Computed values

## zinc silicon diphosphide (Pca21, #29), temperature: 300, carriers: electrons, doping: 19
r²SCAN results
fraction of electron scattering due to polar phonons in the pure crystal at 300 K: 80 %
Fröhlich scattering rate for electrons in the pristine material at 300 K: 8.3 per ps
ion-clamped dielectric constant passed to AMSET: 9.5
total (electronic + ionic) dielectric constant passed to AMSET: 11.2
effective polar phonon energy: 48 meV
longitudinal modulus M passed to AMSET: 172 GPa